crystal & case & theory & remark & removal energy (at the easiest site found, with any ligands taken from the surface) [eV] \\
\hline
Si(111), Cl-capped at every top Si atom, with F in place of 7.8 Cl per nm² & removal of one surface atom as SiF2(g), 1.15 nm² surface cell & rev-vdW-DF2//r2SCAN+rVV10 & not checked against measurements; an upper bound & 4.36 \\
Si$_{0.5}$Ge$_{0.5}$(100)-(2×1) with one Cl per dimer atom, after F substitution of 4.9 Cl per nm² & removal of one surface atom as SiF3(g), 1.23 nm² surface cell & rev-vdW-DF2//r2SCAN+rVV10 & not checked against measurements; a rebuilt layer, which a real surface needn't reach; an upper bound; one random arrangement of the alloy & 2.55 \\
initially bare Cu(110), after adsorbing 11.2 Br per nm² & removal of one surface atom as CuBr(g), 0.72 nm² cell & RPBE//r2SCAN+rVV10 & not checked against measurements; a rebuilt layer, which a real surface needn't reach; an upper bound & 1.87 \\
clean Al(100) surface after uptake of 18.9 H atoms/nm² & removal of one surface atom as AlH3(g), 1.27 nm² surface cell & r2SCAN+rVV10 & not checked against measurements; an upper bound & 1.97 \\
($\bar{1}$11) surface of monoclinic HfO$_2$, bare at first, after ligand exchange of 3.1 O per nm² at a ratio of 2 F per O & removal of one surface atom as HfF4(g), 1.31 nm² surface cell & rev-vdW-DF2//r2SCAN+rVV10 & not checked against measurements; an upper bound & 5.83 \\